{"formula": "amorphous InGaZnO4 of low density (4.75 g/cm³)", "case": "O atom (bonded to 2 In and 1 Zn; 3.20 Å from the defect) at an O vacancy holding one H (charge -1; as H on metal; the missing O was bonded to 2 In and 1 Ga; nearest metals Ga at 1.9 Å, In at 2.0 Å, In at 3.1 Å, Zn at 3.1 Å and In at 3.8 Å)", "xc": "HSE06 on r2SCAN geometries", "remark": "such values missed their lab check; a learned potential made the glass; it may ionize in a larger cell; metals trap two of the electrons, and in HSE06 such forms are almost never as stable as charge +1; the sign means little, as η is near 1", "¹⁷O NMR quadrupolar coupling parameter C_Q [MHz]": 3.81}